Computed values

Calculations on Ca$_2$Co$_2$AgAuGe$_4$ (space group C222, No. 21) with GGA-PBEsol (remark: not the ground state) yield a mean distance from Ag to its 4 nearest neighbours of 2.466 Å.
Calculations on Na3ZnF6 (space group R3) with GGA-PBEsol yield a shear modulus (Hill average) of 17.73 GPa, a Young's modulus (Hill average) of 47.03 GPa, an elastic constant C11 of 76.86 GPa, an elastic constant C12 of 41.23 GPa, an elastic constant C13 of 32.34 GPa and an elastic constant C33 of 52.07 GPa.